Calculated properties

crystal & symmetry & method & result \\
\hline
CaO12Pu3Rb4 & Im-3m & r2SCAN meta-GGA & nearest neighbours (Pu–O) 1.92 Å; nearest neighbours (Ca–O) 2.38 Å; nearest neighbours (Rb–O) 3.04 Å \\
C22H34Co2N2O20 & P-1 & r2SCAN+rVV10 & other spins edge below the valence band top 0.71 eV; other spins edge above the conduction band bottom 0.16 eV \\
Cl6CuK2Li & P21/c & r2SCAN+rVV10 & mean Bader charge (K) 0.87 e; mean Bader charge (Li) 0.91 e; mean Bader charge (Cu) 1.05 e; mean Bader charge (Cl) -0.62 e \\
AlHf10NbSb4 & I422 & r2SCAN meta-GGA & mean interband ε2 from 800 to 2500 nm 36 \\
Sc2Co3Sn & P63/mmc & r2SCAN meta-GGA & width of hyperbolic range 0.00 eV; mean interband ε2 from 800 to 2500 nm 39 \\
RbCuPu2Se4 & Cmcm & r2SCAN+rVV10 & hole mass (along c) 1.1 m_e; hole mass (along a) 1.5 m_e \\
At2Gd2Si & P-3m1 & r2SCAN+rVV10 & mean Bader basin volume (Gd) 19.3 Å³; mean Bader basin volume (Si) 35.1 Å³; mean Bader basin volume (At) 49.4 Å³ \\
C4H2CuN2O2 & C2/c & r2SCAN+rVV10 & electrons per atom (filled shells, Cu 3d) 9.3; band centre from the valence band top (filled shells, Cu 3d) -2.11 eV; electrons per atom (filled shells, C 2p) 2.6; band centre from the valence band top (filled shells, C 2p) -4.96 eV; electrons per atom (filled shells, O 2p) 4.7; band centre from the valence band top (filled shells, O 2p) -3.88 eV \\